With transition-state theory on optB88-vdW//r²SCAN+rVV10, we obtain for the reaction Ru(EtCp)* + H2 → RuH* + EtCpH on a-HfO2 (6.7 OH/nm²) bearing O-Ru(EtCp)* formed by O-H* + Ru(EtCp)(dmpd) → O-Ru(EtCp)* + Hdmpd (1.19 nm² supercell, gas pressure 10 Pa) (remark: not checked against measurements; from a constrained structure, not a true saddle; one patch of a glass that a learned potential made; the reference surface relaxed to a lower form; with estimated vibrations) an activation energy for reaction out of the adsorbed state from the Arrhenius equation at 250 °C of 0.66 eV, a log10[k(250 °C)/s⁻¹] for the adsorbed precursor state reacting of 6.5 and a log10 of the reactive sticking coefficient at 250 °C of -26.3.

Calculations on the reaction C8H11O2Si* + H2 → C8H12O2Si + H* at a full inhibitor layer of trimethoxy(phenyl)silane (bound by SiPh(OMe)3 → SiC8H11O2* + CH3O*; 1.1 per nm²) on clean (100)-oriented TiN surface (1.78 nm² supercell, gas pressure 10 Pa) with transition-state theory on rev-vdW-DF2//r²SCAN+rVV10 (remark: r2SCAN+rVV10 missed its lab check on layers' densities and losses; its electronic state is in doubt; other bonds change too) yield an activation energy for reaction out of the adsorbed state from the Arrhenius equation at 250 °C of 2.12 eV, a log10[k(250 °C)/s⁻¹] for the adsorbed precursor state reacting of -9.3, a common logarithm of the rate coefficient for the reverse process (per second) at 250 °C of 6.2 and a log10 of the reactive sticking coefficient at 250 °C of -23.6.